We ran DFT (r2SCAN) on an O vacancy near the interface of m-HfO₂(001) on a-SiO₂ (a-SiO₂ side, 0.6 Å from interface 2, local coordination 1 Hf + 1 Si) (remark: one site in one model; the same calculation in HSE06 missed its lab check) and found that its ε(0/-1) − E_VBM (monoclinic HfO₂) is 4.46 eV.